Computed values

Calculations on the band of the rock of CH3 bonded to N (mixed with the antisymmetric N-C stretch of CH3 bonded to N; the 3rd highest in wavenumber of 3 such; 2 modes per cell) at the reacting site after the step Zr-O-H* + Hf(NMe2)4 → Zr-O-Hf(NMe2)3* + HNMe2 (earlier: ZrCl4 binds at O-H and loses Cl as HCl, then H2O replaces the grafted group's Cl with OH, releasing HCl (three times)) on alpha-cristobalite SiO₂ (101) surface carrying 4.9 × 10¹⁴ single silanols/cm² (A_cell = 1.6 nm²) with r2SCAN+rVV10 (remark: such values missed their lab check in r2SCAN+rVV10; the product may have lower forms) yield an ω_harm (intensity-weighted mean) of 1070 cm-1 and a harmonic freq. (deuterated, H → D) of 827 cm-1.